Simulation summary

formula, case, functional, remark, result
Ru(0001) (clean surface), "reaction Hf(MeCp)2Me2 → C14H19Hf* + H* (by C-H scission; Hf(MeCp)2Me2 = dimethylbis(methylcyclopentadienyl)hafnium), 1.57 nm² cell", r2SCAN+rVV10, this method missed its lab check on barriers; a higher saddle may lie on the way; a lower path may exist, E_TS relative to the separated reactants -2.72 eV
amorphous SiO2 with 4.1×10¹⁴ OH/cm², "reaction O-H* + RuO4 → O-RuO3(OH)* at a full inhibitor layer of (dimethylamino)dimethyl(octyl)silane (bound by SiMe2(nOct)(NMe2) + H* → SiC10H23* + C2H7N; 2.8 per nm²), 1.45 nm² cell", optB88-vdW//r2SCAN+rVV10, not checked against measurements; an unconfirmed saddle; one patch of a glass that a learned potential made; the slab has a lower form, "E_TS relative to the separated reactants 1.24 eV; activation energy from the adsorbed state 1.92 eV; ΔE_TS = E_TS(with inhibitor) − E_TS(without inhibitor), best site on each surface 0.71 eV"